Calculated properties

Task: estimate the rev-vdW-DF2 result for the elementary step CH2C(C)N* + * → CH2CC* + N* on Al3Ta(110) with Al termination (remark: this method missed its lab check).
Answer: reaction barrier measured from the adsorbed reactant 1.40 eV

Task: estimate the RPBE//rev-vdW-DF2 result for the reaction AlH3F* → AlH2F* + H* on Al-terminated γ-TiAl(110) (remark: a bond is so stretched that an adsorbate may be little more than its pieces).
Answer: reaction barrier measured from the adsorbed reactant 0.30 eV

Task: estimate the rev-vdW-DF2 result for cyclo[CH2CH2CH2CH2CH2CH2CHCH]* → cyclo[CH2CH2CH2CHCH2CH2CHCH]* + H* on Ru(0001) (remark: this method missed its lab check).
Answer: reaction barrier measured from the adsorbed reactant 0.77 eV and TS energy vs. gas-phase reactant -1.12 eV

Q: What does RPBE//rev-vdW-DF2 give for the reaction SiH3Cl* → SiH2Cl* + H* on Si-terminated CoSi2(111) precovered with 5.4 SiCl per nm² (1.12 nm² cell) (remark: DFT didn't follow the whole path; the reactant is unbound in this method, so this means little)?
A: The reaction barrier measured from the adsorbed reactant is 0.89 eV.